Calculated properties

cubic C$_{3}$KMnN$_{3}$ [Fm$\bar{3}$m, no. 225] by SevenNet-0 (machine-learned potential) -> formation energy per atom -0.20 eV atom⁻¹